First-principles data

optB88-vdW//rev-vdW-DF2 run on CoH(PF₃)₂ adsorbate on Co(0001) (remark: the same calculation in rev-vdW-DF2 missed its lab check; some starts fell apart, so it may be short-lived) finished: formation energy ΔE_f with respect to solid cobalt and gaseous HF, PH₃ and H₂ = -5.07 eV
rev-vdW-DF2 run on CH₃CHCHC adsorbate on Rh(211) (remark: this method missed its lab check) finished: formation energy relative to CH₄(g) and H₂(g) = 2.54 eV
optB88-vdW//rev-vdW-DF2 run on CCHOH adsorbate on Ir(111) (remark: the same calculation in rev-vdW-DF2 missed its lab check) finished: formation energy (gas-phase references: CH₄, H₂O, H₂) = 1.92 eV
RPBE//rev-vdW-DF2 run on SiH2OC(CH3)(CHC(CH3)(O)) adsorbed on Mo(111) (remark: the same calculation in rev-vdW-DF2 missed its lab check; some starts fell apart, so it may be short-lived) finished: energy of formation from CH₄(g), H₂O(g), SiH₄(g) and H₂(g) = 3.39 eV
HSE06 hybrid DFT run on fluorine interstitial (F_i) in amorphous In-Zn oxide with In:Zn = 1:3, site of a threefold-coordinated fluoride anion at charge -1, F–Zn distances of 2.03, 2.09 and 2.26 Å, Fermi energy at the conduction band edge, with respect to ½F₂ (remark: a learned potential made the glass; not checked against measurements; one site in one model) finished: E_form, charge state -1 = -3.01 eV
DD-PBE0 run on oxygen interstitial (O_i) in amorphous Ga-Zn oxide with Ga:Zn = 5:1, at a site where it rests at charge 0 as a peroxide ion, with O bonded to Ga at 1.87 Å, and O bonded to Ga at 1.87 Å, Ga at 2.11 Å, Fermi level at the conduction band minimum, against ½O2 (remark: a learned potential made the glass; not checked against measurements, and a related check on crystals missed; a single hole may be bound too weakly; one site in one model; includes a lasting rearrangement of the glass) finished: E_form, charge state -1 = -0.69 eV
optB88-vdW//rev-vdW-DF2 run on AlBrI₃/Al₃Sc(111) with mixed Al/Sc termination (remark: the same calculation in rev-vdW-DF2 missed its lab check; some starts fell apart, so it may be short-lived) finished: formation energy ΔE_f with respect to solid aluminum and gaseous HBr, HI and H₂ = -6.62 eV
optB88-vdW//rev-vdW-DF2 run on SiH3SiHSiH3 adsorbed on Ni/Si-terminated NiSi(010) (axes b < a < c) (remark: the same calculation in rev-vdW-DF2 missed its lab check; the surface itself rearranges; a bond is so stretched that an adsorbate may be little more than its pieces; some starts fell apart, so it may be short-lived) finished: formation energy relative to SiH₄(g) and H₂(g) = -1.66 eV
HSE06 hybrid DFT run on an O vacancy holding one H in amorphous In-Zn oxide (In:Zn = 2:1), mean over 6 sites with 3 In around the site, Fermi level at the conduction band minimum, against ½O2 and ½H2 (remark: a learned potential made the glass; not checked against measurements; some of its traps are shallow in r2SCAN, and may ionise in a larger cell) finished: E_form, charge state -1 = 4.21 eV
r2SCAN+rVV10//rev-vdW-DF2 run on c-CH₂CH₂CHCHCH on CoAl(110) with mixed Al/Co termination (remark: the same calculation in rev-vdW-DF2 missed its lab check; the slab's lower magnetic state isn't used) finished: formation energy relative to CH₄(g) and H₂(g) = 4.45 eV
HSE06 hybrid DFT run on interstitial H near the interface of Al2O3 on GaN(0001), 5.1 Å into the amorphous Al2O3 from interface 1, the Ga face, (0001), of GaN against Al2O3, bonded to 1 O at charge +1, bonded to 1 Al at charge -1, Fermi level at the VBM of GaN, against H2 molecules (remark: one site in one model; the H stays a proton, with its electrons on the stack's own atoms; not checked against measurements) finished: E_form(q = 0) = 2.26 eV
rev-vdW-DF2 run on SiHF adsorbed on the Si-terminated CoSi₂(111) surface (remark: this method missed its lab check) finished: formation energy (gas-phase references: HF, SiH₄, H₂) = -1.96 eV
optB88-vdW//rev-vdW-DF2 run on CH₃CCHC(CH₂)O/CoSi(100) with mixed Co/Si termination (remark: the same calculation in rev-vdW-DF2 missed its lab check) finished: formation energy (gas-phase references: CH₄, H₂O, H₂) = 4.36 eV
optB88-vdW//rev-vdW-DF2 run on CCCC adsorbed on Al-terminated Al3Ta(110) (remark: the same calculation in rev-vdW-DF2 missed its lab check) finished: formation energy relative to CH₄(g) and H₂(g) = 7.38 eV
r2SCAN meta-GGA run on interstitial O in amorphous Ga2O3, at a site where it rests at charge 0 as a peroxide ion, with O bonded to Ga at 1.89 Å, Ga at 2.02 Å, and O bonded to Ga at 1.88 Å, Ga at 2.05 Å, Fermi level at the conduction band minimum, against ½O2 (remark: a learned potential made the glass; not checked against measurements, and a related check on crystals missed; one site in one model) finished: E_form, charge state 0 = 1.39 eV, E_form, charge state -2 = -1.58 eV
optB88-vdW//rev-vdW-DF2 run on C adatom on Si-terminated NiSi₂(111) (remark: the same calculation in rev-vdW-DF2 missed its lab check) finished: formation energy relative to CH₄(g) and H₂(g) = 3.05 eV
RPBE//rev-vdW-DF2 run on RuO adsorbed on Ru(10-15) (remark: the same calculation in rev-vdW-DF2 missed its lab check) finished: reaction energy of formation from solid ruthenium, gaseous H₂O and gaseous H₂ = -0.05 eV
HSE06 hybrid DFT run on interstitial C near the interface of SiO₂ on the polar faces of 4H-SiC, 4.5 Å into the amorphous SiO2 from interface 2, the C face, (000-1), of 4H-SiC against SiO2, bonded to 1 O + 1 Si at charge +2, bonded to 1 O + 2 Si at charge -2, Fermi level at the VBM of 4H-SiC, against graphite (remark: one site in one model; includes a wider rearrangement of the stack; probably a metastable form; not converged with the cell's size; not checked against measurements) finished: E_form(q = +2) = 3.93 eV
r2SCAN meta-GGA run on oxygen interstitial (O_i) in amorphous In-Ga oxide with In:Ga = 1:5, at a site where it rests at charge 0 as a peroxide ion, with O bonded to Ga at 1.85 Å, Ga at 2.34 Å, and O bonded to Ga at 1.96 Å, In at 2.18 Å, Fermi level at the conduction band minimum, against ½O2 (remark: a learned potential made the glass; not checked against measurements, and a related check on crystals missed; a single hole may be bound too weakly; one site in one model; includes a lasting rearrangement of the glass) finished: E_form, charge state -1 = -0.30 eV
HSE06 (relaxed in HSE06) run on amorphous gallium zinc oxide (1:1 Ga:Zn) with one O replaced by F, n-type limit (E_F at the CBM), chemical potentials set by ½F₂ and ½O₂, original first shell of the O site: Ga at 1.80 Å, Zn at 1.85 and 1.96 Å (remark: a learned potential made the glass; not checked against measurements; one site in one model; the ion has left its site, so it's more like an interstitial near a neutral vacancy) finished: E_form, charge state -1 = 0.04 eV
optB88-vdW//rev-vdW-DF2 run on Cp adsorbed on Si-terminated C54-TiSi2(111) (remark: the same calculation in rev-vdW-DF2 missed its lab check; the surface itself rearranges) finished: formation energy relative to CH₄(g) and H₂(g) = 5.14 eV
HISS run on V_O defect in amorphous InGaZnO₄, mean over sites, Fermi level at the conduction band minimum, against ½O₂ (remark: a learned potential made the glass; not checked against measurements; some of its traps are shallow in r2SCAN, and may ionise in a larger cell) finished: E_form, charge state 0 = 3.94 eV
RPBE//rev-vdW-DF2 run on Ni(tmeda) adsorbed on Al/Ni-terminated NiAl(110), tmeda: tetramethylethylenediamine (remark: the same calculation in rev-vdW-DF2 missed its lab check) finished: formation energy ΔE_f with respect to solid nickel and gaseous CH₄, NH₃ and H₂ = 7.35 eV
optB88-vdW//rev-vdW-DF2 run on CH₂NCH* on the N-terminated ε-TaN(101̄1) surface (remark: the same calculation in rev-vdW-DF2 missed its lab check) finished: formation energy (gas-phase references: CH₄, NH₃, H₂) = 0.48 eV
r2SCAN meta-GGA run on interstitial O in a non-crystalline In-Ga-Zn mixed oxide (In:Ga:Zn = 4:1:1 by moles of metal), at a site where it rests at charge 0 as a peroxide ion, with O bonded to Ga at 1.89 Å, In at 2.26 Å, and O bonded to Zn at 1.98 Å, In at 2.21 Å, Ga at 2.21 Å, Fermi level at the conduction band minimum, against ½O2 (remark: a learned potential made the glass; not checked against measurements, and a related check on crystals missed; a single hole may be bound too weakly; one site in one model; includes a lasting rearrangement of the glass) finished: E_form, charge state -1 = -0.07 eV
optB88-vdW//rev-vdW-DF2 run on ring species CCCHCHCHCH adsorbed on TiSi(210) with Si as the outermost layer (b axis shortest, a axis longest) (remark: the same calculation in rev-vdW-DF2 missed its lab check) finished: formation energy relative to CH₄(g) and H₂(g) = 6.65 eV
r2SCAN meta-GGA run on molecular O₂ interstitial defect in amorphous GaZnO (Ga/Zn = 1/5), site: beside a void, species at charge 0: triplet O₂, metal bonds: none for one O and Zn at 2.46 Å for the other, Fermi level: CBM, reference: O₂ gas (remark: a learned potential made the glass; not checked against measurements, and a related check on crystals missed; without dispersion; one site in one model; includes a lasting rearrangement of the glass) finished: E_form, charge state -1 = -0.38 eV, E_form, charge state -2 = -0.56 eV
r2SCAN+rVV10//rev-vdW-DF2 run on CHCHCH/PtSi(011), Si-terminated, axes b < a < c (remark: the same calculation in rev-vdW-DF2 missed its lab check) finished: formation energy relative to CH₄(g) and H₂(g) = 3.09 eV
rev-vdW-DF2 run on SiClN(CH3)2 adsorbed on Si-terminated NbSi2(10-12) (remark: this method missed its lab check) finished: ΔE_form against gas-phase CH₄, NH₃, SiH₄, HCl and H₂ = -0.78 eV
r2SCAN meta-GGA run on N on O's site in amorphous In-Ga-Zn oxide (In:Ga:Zn = 2:1:2), at an O site originally bonded to Ga at 1.78 Å, Ga at 1.91 Å, In at 2.15 Å, Fermi level at the conduction band minimum, against ½N2 and ½O2 (remark: a learned potential made the glass; not checked against measurements, and a related check on crystals missed; a single hole may be bound too weakly; one site in one model) finished: E_form, charge state 0 = 4.82 eV
DD-PBE0 run on oxygen interstitial (O_i) in amorphous In-Zn oxide with In:Zn = 1:1, at a site where it rests at charge 0 as a peroxide ion, with O bonded to Zn at 1.99 Å, Zn at 2.16 Å, In at 2.21 Å, and O bonded to Zn at 2.12 Å, Zn at 2.19 Å, In at 2.30 Å, Fermi level at the conduction band minimum, against ½O2 (remark: a learned potential made the glass; not checked against measurements, and a related check on crystals missed; a single hole may be bound too weakly; one site in one model) finished: E_form, charge state -1 = 0.39 eV
rev-vdW-DF2 run on RhCl(PF₃) adsorbate on Si-terminated RhSi(011) with the MnP structure (lattice axes b < a < c) (remark: this method missed its lab check) finished: formation energy (reference states: Rh(s), HCl(g), HF(g), PH₃(g), H₂(g)) = -3.79 eV